crystal  space group  functional  shear modulus (Hill average) [GPa]  Young's modulus (Hill average) [GPa]  Poisson's ratio (Hill average)  Vickers hardness (empirical estimate) [GPa]  longitudinal speed of sound in a polycrystal [km/s]  transverse speed of sound in a polycrystal [km/s]
Sn2GeSi5  Pmm2  GFN1-xTB (tight binding)  33.19  87.49  0.318  5.011  5.698  2.943